DFT results

## monoclinic hafnium zirconium oxide HfZrO4 (Pc, No. 7), complex of a F atom occupying an O lattice site and a Ga atom occupying a Hf lattice site, atomically ordered alloy
PBE0 results
remark: the host may rearrange around F_O–Ga_Hf(-2)
ε(0/2-) − E_v: 5.38 eV

## orthorhombic sodium cadmium antimonide NaCdSb (Pnma, No. 62), (100) surface, top layer Na, then Cd
r²SCAN+rVV10 results
surface formation energy: 0.53 J/m^2